Calculations on N on C's site next to Ti on Si's site in 4H-SiC (P63mc) (4H polytype, charge 0, spin 1/2, on the hexagonal site of C and the quasi-cubic site of Si, about Cs symmetry, nucleus: Si with 4 C at 1.85 to 1.91 Å, 3.22 Å from the atom with the most spin) with HSE (remark: the isotropic part lacks core polarization) yield a ²⁹Si isotropic hf coupling (A_xx + A_yy + A_zz)/3 of -39.5 MHz and a ²⁹Si anisotropic hyperfine parameter b (with A∥ = a + 2b) of -1.72 MHz.

Calculations on the (Pt_Si–Sn_Si) defect complex in diamond cubic silicon (Fd3̄m) (charge -1, spin 1/2, about C1 symmetry, nucleus: Si with 4 Si at 2.35 to 2.37 Å, 3.86 Å from the atom with the most spin) with HSE (remark: sensitive to the k-mesh; rough, as it's sensitive to the k-mesh; the isotropic part lacks core polarization) yield a ²⁹Si isotropic hf coupling (A_xx + A_yy + A_zz)/3 of -26.4 MHz and a ²⁹Si anisotropic hyperfine parameter b (with A∥ = a + 2b) of -3.20 MHz.